tetragonal CuGa$_8$Sc$_2$ (space group P4/mmm, tetragonal), (112) slab by r²SCAN+rVV10 -> surface energy 1.07 J/m²
triclinic Ca$_2$Ge$_2$O$_{10}$TiZr (space group P$\bar{1}$, triclinic) by r2SCAN -> static permittivity that screens a point charge 20.2
rhombohedral La$_4$O$_{12}$Ti$_3$ (space group R$\bar{3}$, rhombohedral) by r²SCAN0 -> net moment 0.00 μB per atom
triclinic LaNi$_2$O$_6$Sb (space group P$\bar{1}$, triclinic) by r²SCAN+U+rVV10 -> density 6.76 g/cm³, energy above competing phases 106 meV/atom
tetragonal AgAlSe$_4$Si (space group I$\bar{4}$, tetragonal) by r²SCAN+rVV10 -> volume 24.3 Å³ per atom
tetragonal Ge$_2$Ni$_{11}$Se$_4$ (space group P4mm, tetragonal) by r²SCAN+rVV10 -> volume 13.6 Å³ per atom
hexagonal Ge$_3$ThTi (space group P6$_3$/mmc, hexagonal), (0001) slab by r2SCAN -> work function 3.29 eV
tetragonal RhTi (space group P4/mmm, tetragonal), (101) slab by r2SCAN -> work function 4.27 eV
orthorhombic O$_4$SbV (space group Pbcn, orthorhombic) by r²SCAN+rVV10 -> density 5.00 g/cm³, energy above competing phases 90 meV/atom, cohesive energy 5.24 eV/atom [observed: O4SbV (P42/mnm): density = 5980 kg/m³]
TaSiAs (space group P4/nmm), (001) surface by r2SCAN (remark: on (001), next to As and Ta) -> barrier to splitting gaseous H2 in r2SCAN 1.016 eV, energy of H2's fragments side by side in r2SCAN 0.30 eV, transition-state energy for splitting H2 in r2SCAN 1.02 eV
YSc3O6 (space group P21/m) by HSE06 -> calculated least direct gap 4.26 eV
orthorhombic C$_2$UV (space group Pnma, orthorhombic), (102) slab by r2SCAN -> work function 2.91 eV
tetragonal MoPa$_2$ (space group I4/mmm, tetragonal), (001) slab by r2SCAN -> surface energy 2.10 J/m²
trigonal C$_3$Hf$_2$Zr (space group P$\bar{3}$m1, trigonal), neutral vacant C site by r²SCAN with the RPA's correction -> energy of a vacancy of C with the RPA's correction 1.30 eV
trigonal SeTe$_2$ (space group P3m1, trigonal) by r²SCAN+D4 -> barrier to sliding 2.52 meV/Å², barrier to sliding, at the harder gap if there are two 2.52 meV/Å²
tetragonal ZnZr$_2$ (space group I4/mmm, tetragonal), (001) slab by r2SCAN -> surface energy 1.61 J/m²